Simulation summary

DFT-PBE predicts that SnWSe5 (I4mm) has a density of electronic states g(E) within roughly 0.2 eV on either side of the Fermi level of 0.413 states/eV per atom. optB86b-vdW predicts that Sn (Pm-3m) has a density of electronic states g(E) within roughly 0.2 eV on either side of the Fermi level of 0.583 states/eV per atom and a mean Fermi velocity ⟨vF⟩ of 13.09 10⁵ m/s. PBE+SOC predicts that L12 PdAu3 (Pm-3m) (-1.5% uniaxial strain along [001]) (remark: doubtful) has a density of electronic states g(E) within roughly 0.2 eV on either side of the Fermi level of 0.337 states/eV per atom. DFT (LDA) gives PbSnSe3 (R3m) a density of electronic states g(E) within roughly 0.2 eV on either side of the Fermi level of 0.289 states/eV per atom, a Hill-averaged shear modulus GH of 13.68 GPa, a Young's modulus (Voigt–Reuss–Hill average) of 37.18 GPa, a C11 of 86.02 GPa, a C12 of 40.26 GPa and a C13 of 34.53 GPa.